DFT results

When Zr4SeS3 (I4mm) is calculated with vdW-DF3-opt1 (remark: doubtful), the enthalpy of mixing ΔH_mix from the P4/nmm end members ZrS and ZrSe is 16.96 meV/atom.